We ran HSE06 on r2SCAN geometries on an O atom (bonded to 2 Ga and 1 Zn; 3.21 Å from the defect) at an O vacancy (charge 0; the missing O was bonded to 1 In and 2 Ga; nearest metals Ga at 1.5 Å, In at 1.7 Å, Ga at 2.5 Å, Zn at 3.3 Å and In at 3.4 Å) in low-density a-InGaZnO4 (ρ = 5.53 g/cm³) (remark: such values missed their lab check; a learned potential made the glass) and found that its quadrupole coupling C_Q of ¹⁷O is 6.24 MHz.